Simulation summary

2H-stacked MoSe2 (P63/mmc) in which phosphorus substitutes for 1.56% of the selenium atoms (impurity density 5.0×10²⁰ cm⁻³), bulk layered material, ordered neutral dopants, lattice constants fixed at pristine r2SCAN+rVV10 values, SOC neglected by LAK on r²SCAN+rVV10 geometries (remark: not checked against measurements) → conduction-band-edge spin splitting ΔEc (minority − majority) 0.004 eV
3C polytype of SiC (F-43m) with indium substituting for 3.7% of the carbon at a dopant density of 1.8×10²¹ cm⁻³, neutral dopants on a regular lattice, r2SCAN cell of the dopant-free crystal, SOC off by r2SCAN (remark: not checked against measurements) → conduction-band-edge spin splitting ΔEc (minority − majority) 0.024 eV
3C polytype of SiC (F-43m) with boron substituting for 3.7% of the carbon at a dopant density of 1.8×10²¹ cm⁻³, neutral dopants on a regular lattice, r2SCAN cell of the dopant-free crystal, SOC off by HSE06 on r²SCAN geometries (remark: not checked against measurements; unreliable, as the coarse k-mesh may polarize the carriers falsely; its carriers are neither clearly free nor bound) → conduction-band-edge spin splitting ΔEc (minority − majority) 0.008 eV